compound, space group, theory, result
Mg5SrTe6, #12, PBEsol, electron effective mass 0.28 m_e
Cl2F4HfK2, #12, HSE06, calculated band-gap energy 7.36 eV